La1 O1 Sr1 (space group P$\bar{1}$), $\mathrm{Va_{Sr}}^{0}$ defect (12-fold site), 36-atom supercell, referenced to the pure elements by PET-OMAD-S (machine-learned potential) (remark: doubtful: it relaxed to a cell whose proportions differ from the given one's by over 8%) -> formation energy E$_f$ 0.84 eV
Ba3 O9 Pb1 Ti2 (space group Amm2), $\mathrm{Pb_{Ba}}^{0}$ defect (site 1 of 2), 30-atom supercell, referenced to the pure elements by r2SCAN -> formation energy E$_f$ 4.42 eV
La4Ge3 (space group I-43d), neutral H interstitial, 28-atom cell, La-rich by optB88-vdW (remark: doubtful: it includes the strain energy of another functional's geometry) -> formation energy E$_f$ -0.27 eV
Sb2 Ti1 V5 (space group P$\bar{4}$m2), neutral vanadium antisite on the Ti site, 32-atom supercell, referenced to the pure elements by LDA (remark: doubtful: it includes the strain energy of another functional's geometry) -> formation energy E$_f$ 0.30 eV
La6PtZn5 (space group C2/m), neutral Pt-on-Zn antisite (next to 8 La), 36-atom cell, from the pure elements by PBEsol -> formation energy E$_f$ -1.66 eV
Mn6Ge2P (space group P-62m), neutral Mn-on-Ge antisite, 27-atom cell, from the pure elements by HSE06 (remark: doubtful: it includes the strain energy of another functional's geometry) -> formation energy E$_f$ 2.11 eV
Hf1 O6 Pb2 Ti1 (space group Cm), $\mathrm{Va_{O}}^{0}$ defect (site 1 of 4), 30-atom supercell, referenced to the pure elements by SevenNet-l3i5 (machine-learned potential) -> formation energy E$_f$ 4.72 eV
Al10 Cu4 Ru1 (space group I4/mmm), $\mathrm{Va_{Al}}^{0}$ defect (site 2 of 3), 30-atom supercell, referenced to the pure elements by PET-OMat-S (machine-learned potential) -> formation energy E$_f$ 1.91 eV
Ag4 Ca3 Mg7 (space group C2/m), $\mathrm{Va_{Ca}}^{0}$ defect (14-fold site), 42-atom supercell, referenced to the pure elements by PBEsol -> formation energy E$_f$ 1.92 eV
Ni12 P5 (space group P$\bar{1}$), $\mathrm{Va_{Ni}}^{0}$ defect (12-fold site), P-rich limit, 34-atom supercell by LDA (remark: doubtful: it includes the strain energy of another functional's geometry) -> formation energy E$_f$ 0.08 eV
B2 Ca1 S4 (space group Cc), $\mathrm{Va_{S}}^{0}$ defect (site 4 of 4), 42-atom supercell, referenced to the pure elements by LDA (remark: doubtful: it includes the strain energy of another functional's geometry) -> formation energy E$_f$ 1.89 eV
Ti6C5O (space group C2/m), neutral Ti vacancy (site 2 of 2), 36-atom cell, from the pure elements by LDA (remark: doubtful: it includes the strain energy of another functional's geometry) -> formation energy E$_f$ 7.40 eV
VPd2Zn (space group P4/mmm), neutral V vacancy, 32-atom cell, from the pure elements by HSE06 (remark: doubtful: it includes the strain energy of another functional's geometry) -> formation energy E$_f$ 2.12 eV
Ag1 In1 Mn1 Te3 (space group P1), $\mathrm{Te_{i}}^{0}$ defect, 36-atom supercell, referenced to the pure elements by PET-OMat-S (machine-learned potential) -> formation energy E$_f$ 1.22 eV
Ba9 Ca2 Sr1 (space group P4/mmm), $\mathrm{C_{i}}^{0}$ defect, 24-atom supercell, referenced to the pure elements by MACE-MPA-0 (machine-learned potential) -> formation energy E$_f$ 1.36 eV
Y2InSn2 (space group P4/mbm), neutral In vacancy, 30-atom cell, from the pure elements by PBEsol (remark: doubtful) -> formation energy E$_f$ 0.50 eV